Simulation summary

With PET-OMAD-S (machine-learned potential), we obtain for ordered Ge0.75Si0.25 [P-6m2] (uniaxial strain ∥ [0001]: +1.5%) a V/N of 22.2 Å3/atom. With rev-vdW-DF2, we obtain for Ca3SnI8 [P3m1] (-1% biaxial strain in the (0001) plane) (remark: doubtful) a directional harmonic mean hole mass ⟨1/m_h*⟩⁻¹ of 2.150 m_0.